We ran r²SCAN on ZnZrO3 [R3c] and found that its volume is 11.7 Å³ per atom. We ran r²SCAN on In$_{2}$NaO$_{4}$ [Fd$\bar{3}$m] and found that its formation enthalpy is -1.52 eV per atom. When an interstitial H atom (H$_{i}$) in Nb$_{18}$BiSb$_{10}$Te$_{31}$ [P3m1] is calculated with r²SCAN+rVV10, the single-atom hydrogen binding energy in the host is -1.09 eV, the relaxation volume Ω$_{rel}$ of an interstitial hydrogen atom is 4.0 Å^3 and the change in total magnetic moment of the cell on adding one H atom is 0.00 μ_B. We ran r²SCAN on Co$_{2}$Zr$_{16}$As$_{17}$ [R$\bar{3}$m] and found that its volume is 19.8 Å³ per atom. We ran the study of adsorption in HSE06 (starting from r²SCAN+rVV10's structures) on RhScTe(110) surface [F$\bar{4}$3m] (remark: at this coverage) and found that its H adsorption energy (HSE06) is -0.36 eV. We ran r²SCAN+U on V$_{4}$CdMg$_{3}$F$_{16}$(201) surface [Cmm2] (remark: may be polar) and found that its surface energy γ is 0.77 J/m². When MnIn16Ga18SiAs36 [Pm] is calculated with r²SCAN+rVV10, the compression modulus is 67 GPa. We ran r²SCAN on ZnBi$_{2}$O$_{6}$ [P4$_{2}$/mnm] and found that its compression modulus is 148 GPa. When CoLi$_{2}$O$_{3}$ [C2/m] is calculated with r²SCANh, the magnetic moment per atom is 0.00 μB/atom. We ran a search for hops corrected in HSE06 (with a learned potential, which alone relaxed some or all structures) on tetragonal barium dioxide [I4/mmm] (ion: Cu, by: interstitial, directions: 1) and found that its HSE06-calculated migration energy E$_{m}$ of Cu_i along the easiest route is 0.19 eV. We ran r²SCAN+rVV10 on VCuK$_{2}$Te$_{4}$(001) surface [Fddd] and found that its surface energy γ is 0.17 J/m². When PbCs$_{2}$Te$_{2}$(010) surface [Ibam] is calculated with r²SCAN, the surface energy γ is 0.12 J/m². When europium difluoride [Fm$\bar{3}$m] is calculated with HSE, the calculated E$_{gap}$ is 2.60 eV. We ran GGA-PBEsol on Al$_{4}$CuPtNa$_{2}$Ge$_{2}$ [I4/mmm] and found that its ρ is 5.18 g/cm^3, its energy above the convex hull of competing phases is 21 meV atom⁻¹ and its DOS at E$_{F}$ is 0.09 per eV per atom. When Ba$_{8}$Sr$_{7}$PdO$_{32}$ [P1] is calculated with r²SCAN, the ρ is 5.12 g/cm^3 and the E$_{coh}$ is 4.51 eV per atom. When FeSiP$_{6}$ [C2/m] is calculated with r²SCAN, the formation enthalpy is -0.22 eV per atom. We ran HSE on Ca2Ge [Pnma] and found that its calculated E$_{g}$^dir is 0.74 eV and its calculated E$_{g}$^SOC is 0.74 eV. When WNb$_{12}$Ta$_{3}$Cu$_{16}$O$_{48}$ [C2] is calculated with r²SCAN, the ρ is 5.47 g/cm^3 and the DOS at E$_{F}$ is 0.158 per eV per atom. We ran r²SCAN on a neutral vacancy on the Mg sublattice (V$_{Mg}$) in AlIr$_{2}$Mg [Fm$\bar{3}$m] (Mg-rich growth conditions) and found that its formation enthalpy is 3.22 eV. When tellurantimony (antimony tritelluride) is calculated with r²SCAN+D4, the mean surface energy of the equilibrium morphology is 0.24 J/m², the proportion of the equilibrium particle surface occupied by the dominant facet type is 46 %, the flatness of the Wulff construction is 2.29, the Wulff shape elongation is 1, the sphericity of the Wulff shape is 0.84 and the 5 nm particle formation energy is -0.061 eV per atom. When GeSi$_{4}$H$_{2}$ [P$\bar{3}$m1] is calculated with r²SCAN+D4, the volume is 18.0 Å³ per atom. We ran the study of a defect (r²SCAN, against HSE06's band edges) on interstitial H in Sr3SnO [P63/mmc] and found that its defect formation energy E$_{f}$ (E$_{F}$ at midgap, most favorable chemical potentials) is 0.69 eV. We ran GGA-PBEsol on RhPd$_{2}$BiTe$_{2}$ [Pnma] and found that its magnetic moment per atom is 0.00 μB/atom. Experiment gives Cu2ZnSnSe4 (I-4) a band gap of 1.05 eV (single crystal, electrolyte electroreflectance). When kesterite copper zinc tin selenide [I$\bar{4}$] is calculated with HSE, the calculated E$_{gap}$ is 0.88 eV.